Calculated properties

According to r²SCAN, H at an interstitial site in alpha-gallium(III) oxide (q = +1) has a shortest H–O interatomic distance of 0.99 Å, a bond-stretching force constant k between H and its nearest O neighbor of 35.9 eV/Å², a H–O distance to the 2nd nearest O atom of 1.76 Å, a bond-stretching force constant between hydrogen and its 2nd closest oxygen atom of -1.8 eV/Å², a shortest H–Ga interatomic distance of 2.11 Å and a bond-stretching force constant k between H and its nearest Ga neighbor of 3.3 eV/Å².
According to PBEsol, H at an interstitial site in zinc(II) oxide (ZnO) (q = +1) (remark: its small supercell probably lowers the symmetry) has a shortest H–O interatomic distance of 0.98 Å, a shortest H–Zn interatomic distance of 2.05 Å and a 2nd to 4th shortest H–Zn interatomic distance of 2.47 Å.
At the PBEsol level, a H substitutional on O in monoclinic hafnia (threefold-coordinated O site, +1 charge state) shows a shortest H–O interatomic distance of 2.42 Å, a bond-stretching force constant k between H and its nearest O neighbor of 1.9 eV/Å², a H–O distance to the 2nd nearest O atom of 2.46 Å and a bond-stretching force constant between hydrogen and its 2nd closest oxygen atom of 1.8 eV/Å².
According to r²SCAN, a H substitutional on O in m-zirconium dioxide (threefold-coordinated O site, +1 charge state) has a shortest H–O interatomic distance of 2.45 Å, a bond-stretching force constant k between H and its nearest O neighbor of 1.9 eV/Å², a H–O distance to the 2nd nearest O atom of 2.48 Å and a bond-stretching force constant between hydrogen and its 2nd closest oxygen atom of 1.7 eV/Å².